Computed values

At the PBEsol level, BaRhSi₂ in R3̄m shows a mean atomic volume of 21.2 Å³ per atom.